First-principles data

Calculations on the band of the O-H stretch of hydrogen-bonded OH bonded to two Hf (the lower in wavenumber of 2 such; one mode per cell) at the reacting site after the step O-H* + MoO2Cl2 → O-MoO2Cl* + HCl on amorphous HfO2 with 6.7 OH per nm² (1.2 nm² cell) with rev-vdW-DF2 (remark: such values missed their lab check in r2SCAN+rVV10; one small patch, and a learned potential made the glass; the product may have lower forms) yield a harmonic wavenumber of 3419 cm-1.
Calculations on the reaction Mg(CH3COO)* + F* → Mg vacancy + MgF(CH3COO)(g) at a top Mg atom (originally bonded to 5 F) on MgF2(110) (1.58 nm² cell) with r²SCAN+rVV10 (remark: not checked against measurements) yield a desorption energy of the etch product of 6.19 eV.
With HSE06 on HSE06+D3(BJ) geometries, we obtain for a Hf atom (bonded to 5 O at 2.00 to 2.29 Å and 1 Hf at 3.79 Å; 2.0 Å from the defect's centre; 5.5 Å into the amorphous HfO2 from the interface) at an O vacancy (charge 0; 4.2 Å into the amorphous HfO2 from the interface) in a stack of amorphous HfO2 on monolayer MoS2 (remark: one small model of the interface) an intrinsic-atomic-orbital (IAO) charge of Hf (ground state) of 1.25 e.
Calculations on the product complex of the gas-phase ligand exchange WBr5 + Al(CH3)2Cl → WBr4Cl + Al(CH3)2Br (doublet) with ωB97X-D3(BJ) yield a W-Br distance (bond that the reaction breaks) of 2.64 Å, a W-Br Mayer bond order (bond that the reaction breaks) of 0.60, a Al-Cl distance (bond that the reaction breaks) of 3.91 Å, a Al-Cl Mayer bond order (bond that the reaction breaks) of 0.00, a W-Cl distance (bond that the reaction forms) of 2.26 Å and a W-Cl Mayer bond order (bond that the reaction forms) of 1.24.
With r²SCAN+rVV10, we obtain for the band of the symmetric C-H stretch of CH3 bonded to C (6 modes per cell) at the reacting site after the step N-H* + Mo(NtBu)2(NMe2)2 → N-Mo(NtBu)2(NMe2)* + HNMe2 on (0001)-oriented β-Si₃N₄ with 6.0 NH₂ and 6.0 NH surface species per nm² (A_cell = 1.5 nm²) (remark: such values missed their lab check in r2SCAN+rVV10; the product may have lower forms) a harmonic wavenumber of the band's lowest mode of 3005 cm-1 and a harmonic wavenumber of the band's highest mode of 3015 cm-1.
With RPBE on rescaled rev-vdW-DF2 geometries, we obtain for a single Ni-for-Si substitution 0.5 Å deep in the Si/Ti-terminated C54-TiSi₂(131) slab (cell edges a₀ < b₀ < c₀, Ni sits off the site in the optimized structure) (remark: the same calculation in rev-vdW-DF2 missed its lab check on pure metals; metastable, as a structure with a displaced host atom lies lower) a substitution energy (Ni taken from ferromagnetic solid Ni, Si returned to solid Si) of 0.31 eV and a segregation energy (from the like site 4.6 Å deep, negative if this site is favored) of -0.75 eV.
Calculations on the Ge_Si–Al_Si pair in 4H-carborundum [P6₃mc] (4H polytype, charge 0, spin 1/2, on the hexagonal site of Si and the hexagonal site of Si, about C1 symmetry, nucleus: C with 2 Si at 1.84 to 1.85 Å, 1 Ge at 1.95 Å and 1 Al at 1.99 Å, 3.17 Å from the atom with the most spin) with r²SCAN on HSE06 geometries (remark: probably depends on the cell's size; in a test radical the isotropic part was over 25% off the all-electron value) yield an isotropic ¹³C hyperfine coupling a of 17.4 MHz and an axial ¹³C hyperfine coupling b (A∥ = a + 2b) of 12.2 MHz.
With r2SCAN meta-GGA, we obtain for an O atom (bonded to 2 In, 1 Ga and 1 Zn at 1.92 to 2.22 Å) in non-crystalline In–Ga–Zn oxide with [In]:[Ga]:[Zn] = 3:1:1 (quenched sample no. 8, free of defects) (remark: such values missed their lab check; a learned potential made the glass) a quadrupole coupling C_Q of ¹⁷O of 3.05 MHz and a field-gradient asymmetry η of 0.52.